r2SCAN meta-GGA gives an As-for-Si substitution at the (Si2O)≡Si• dangling-bond site near HfO2 on Si(001) (top interface HfO2/Si(001), no. 1, 0.5 Å on the Si side) (remark: one site in one model; not checked against measurements) a passivation reaction energy (negative if exothermic) exchanging atoms with grey As and Si (Fermi level at mid-gap of Si) of -0.10 eV.